Simulation summary

1. HoFe2Sn2 (I4/mmm): DFT-PBEsol total magnetic moment per atom 1.68 μ_B/atom
2. TiGeO4 (P-4m2): HSEsol calculated Eg^dir 3.561 eV